First-principles data

| compound | symmetry | theory | result |
|---|---|---|---|
| Ba<sub>2</sub>HfO<sub>6</sub>Ti | Fm-3m | DFT (r2SCAN) | electrons per atom (filled shells, Ba 5p) 5.9; band centre from the valence band top (filled shells, Ba 5p) -10.28 eV; electrons per atom (filled shells, Hf 5d) 1.8; band centre from the valence band top (filled shells, Hf 5d) -2.85 eV; electrons per atom (filled shells, Ti 3d) 2.0; band centre from the valence band top (filled shells, Ti 3d) -2.89 eV |
| Cl<sub>7</sub>InK<sub>2</sub>Mg<sub>2</sub> | I4/mmm | r2SCAN+rVV10 | electrons per atom (filled shells, K 3p) 6.0; band centre from the valence band top (filled shells, K 3p) -12.13 eV; electrons per atom (filled shells, In 5s) 2.0; band centre from the valence band top (filled shells, In 5s) -1.53 eV; electrons per atom (filled shells, In 5p) 0.7; electrons per atom (filled shells, Cl 3p) 5.7 |
| Mg3Mo2Al18 | Fd-3m | DFT (r2SCAN) | electrons per atom (filled shells, Mo 4d) 5.9; band centre from the Fermi level (filled shells, Mo 4d) -2.96 eV; electrons per atom (filled shells, Al 3p) 2.2; band centre from the Fermi level (filled shells, Al 3p) -4.20 eV |
| FeHoSi | P4/nmm | DFT (r2SCAN) | electrons per atom (filled shells, Ho 5d) 2.2; band centre from the Fermi level (filled shells, Ho 5d) -2.24 eV; electrons per atom (filled shells, Fe 3d) 6.7; band centre from the Fermi level (filled shells, Fe 3d) -2.75 eV; electrons per atom (filled shells, Si 3p) 3.3; band centre from the Fermi level (filled shells, Si 3p) -2.79 eV |
| Cu<sub>3</sub>FeLa<sub>2</sub>O<sub>10</sub>Sr<sub>2</sub> | Pbam | r2SCAN+U | electrons per atom (filled shells, Fe 3d) 5.7; band centre from the Fermi level (filled shells, Fe 3d) -5.58 eV; electrons per atom (filled shells, O 2p) 5.1; band centre from the Fermi level (filled shells, O 2p) -2.63 eV |
| Cd<sub>2</sub>CsF<sub>6</sub>K | P4/mmm | DFT (r2SCAN) | electrons per atom (filled shells, F 2p) 5.8; band centre from the valence band top (filled shells, F 2p) -1.97 eV |
| F<sub>6</sub>H<sub>8</sub>N<sub>2</sub>Sn | P-3m1 | r2SCAN+rVV10 | electrons per atom (filled shells, Sn 5p) 0.7; band centre from the valence band top (filled shells, Sn 5p) -2.44 eV; electrons per atom (filled shells, F 2p) 5.6; band centre from the valence band top (filled shells, F 2p) -0.93 eV |
| CoGa<sub>2</sub>InO<sub>6</sub> | C2/c | r2SCAN+U | electrons per atom (filled shells, Co 3d) 6.7; band centre from the valence band top (filled shells, Co 3d) -4.67 eV; electrons per atom (filled shells, In 5s) 0.5; band centre from the valence band top (filled shells, In 5s) -4.96 eV; electrons per atom (filled shells, In 5p) 0.7; band centre from the valence band top (filled shells, In 5p) -3.34 eV |
| BSc<sub>6</sub>Te<sub>5</sub> | C2/m | DFT (r2SCAN) | electrons per atom (filled shells, Te 5p) 4.7; band centre from the Fermi level (filled shells, Te 5p) -3.85 eV |
| IrPt<sub>2</sub>Zr | P4/mmm | DFT (r2SCAN) | electrons per atom (filled shells, Zr 4d) 3.0; band centre from the Fermi level (filled shells, Zr 4d) -3.65 eV; electrons per atom (filled shells, Ir 5d) 8.0; band centre from the Fermi level (filled shells, Ir 5d) -2.87 eV; electrons per atom (filled shells, Pt 5d) 8.9; band centre from the Fermi level (filled shells, Pt 5d) -3.89 eV |
| Sr2PdPt4Sb3 | P-4m2 | DFT (r2SCAN) | electrons per atom (filled shells, Sb 5p) 3.6; band centre from the Fermi level (filled shells, Sb 5p) -3.94 eV |
| Co<sub>3</sub>Ta | R-3m | DFT (r2SCAN) | electrons per atom (filled shells, Ta 5d) 4.1; band centre from the Fermi level (filled shells, Ta 5d) -3.15 eV; electrons per atom (filled shells, Co 3d) 7.9; band centre from the Fermi level (filled shells, Co 3d) -1.97 eV |
| C<sub>25</sub>H<sub>32</sub>F<sub>6</sub>NO<sub>2</sub>PRu | P1 | r2SCAN+rVV10 | electrons per atom (filled shells, C 2p) 2.9; band centre from the valence band top (filled shells, C 2p) -4.63 eV; electrons per atom (filled shells, P 3p) 0.8; band centre from the valence band top (filled shells, P 3p) -8.01 eV; electrons per atom (filled shells, O 2p) 4.7; band centre from the valence band top (filled shells, O 2p) -3.02 eV |
| Ag<sub>2</sub>Ba<sub>2</sub>Mg | C2/m | DFT (r2SCAN) | electrons per atom (filled shells, Ba 5p) 6.0; band centre from the Fermi level (filled shells, Ba 5p) -14.43 eV; electrons per atom (filled shells, Ag 4d) 9.9; band centre from the Fermi level (filled shells, Ag 4d) -5.04 eV |
| Sc2Ru2Si2C | C2/m | DFT (r2SCAN) | electrons per atom (filled shells, Sc 3d) 1.8; band centre from the Fermi level (filled shells, Sc 3d) -2.29 eV; electrons per atom (filled shells, Ru 4d) 7.3; band centre from the Fermi level (filled shells, Ru 4d) -3.45 eV; electrons per atom (filled shells, Si 3p) 2.9; band centre from the Fermi level (filled shells, Si 3p) -3.74 eV |
| C<sub>8</sub>H<sub>16</sub>N<sub>2</sub>O<sub>4</sub> | P2<sub>1</sub> | r2SCAN+rVV10 | electrons per atom (filled shells, C 2p) 2.7; band centre from the valence band top (filled shells, C 2p) -4.65 eV; electrons per atom (filled shells, H 1s) 0.6; band centre from the valence band top (filled shells, H 1s) -5.30 eV; electrons per atom (filled shells, O 2p) 4.7; band centre from the valence band top (filled shells, O 2p) -2.84 eV |
| Fe3Pt2 | I4/mmm | DFT (r2SCAN) | electrons per atom (filled shells, Fe 3d) 6.6; band centre from the Fermi level (filled shells, Fe 3d) -3.37 eV; electrons per atom (filled shells, Pt 5d) 9.0; band centre from the Fermi level (filled shells, Pt 5d) -3.94 eV |
| ZrCuZn | Immm | DFT (r2SCAN) | electrons per atom (filled shells, Zr 4d) 3.5; band centre from the Fermi level (filled shells, Zr 4d) -2.10 eV; electrons per atom (filled shells, Cu 3d) 9.7; band centre from the Fermi level (filled shells, Cu 3d) -3.32 eV; electrons per atom (filled shells, Zn 3d) 9.9; band centre from the Fermi level (filled shells, Zn 3d) -7.46 eV |
| Co<sub>5</sub>HoP<sub>3</sub> | Pnma | DFT (r2SCAN) | electrons per atom (filled shells, Ho 5d) 2.5; electrons per atom (filled shells, Co 3d) 7.9; band centre from the Fermi level (filled shells, Co 3d) -2.16 eV; electrons per atom (filled shells, P 3p) 3.7; band centre from the Fermi level (filled shells, P 3p) -5.33 eV |
| Ti2Ni-type Mg<sub>2</sub>Pd | - | DFT (r2SCAN) | electrons per atom (filled shells, Pd 4d) 9.7; band centre from the Fermi level (filled shells, Pd 4d) -3.21 eV |
| AlMgZn<sub>5</sub> | Pnma | DFT (r2SCAN) | electrons per atom (filled shells, Zn 3d) 10; band centre from the Fermi level (filled shells, Zn 3d) -8.13 eV; electrons per atom (filled shells, Al 3p) 3.5; band centre from the Fermi level (filled shells, Al 3p) -3.94 eV |
| YBi2IrO8 | Cmmm | DFT (r2SCAN) | electrons per atom (filled shells, Y 4d) 1.1; band centre from the Fermi level (filled shells, Y 4d) -3.84 eV; electrons per atom (filled shells, Bi 6s) 1.5; band centre from the Fermi level (filled shells, Bi 6s) -8.95 eV; electrons per atom (filled shells, Bi 6p) 1.2; band centre from the Fermi level (filled shells, Bi 6p) -4.96 eV |
| AlPtTa<sub>6</sub> | Pm-3 | DFT (r2SCAN) | electrons per atom (filled shells, Ta 5d) 4.0; band centre from the Fermi level (filled shells, Ta 5d) -2.36 eV; electrons per atom (filled shells, Pt 5d) 8.6; band centre from the Fermi level (filled shells, Pt 5d) -4.68 eV; electrons per atom (filled shells, Al 3p) 2.4; band centre from the Fermi level (filled shells, Al 3p) -3.27 eV |
| F<sub>8</sub>PaRb<sub>3</sub> | I4/mmm | DFT (r2SCAN) | electrons per atom (filled shells, F 2p) 5.5; band centre from the valence band top (filled shells, F 2p) -1.12 eV |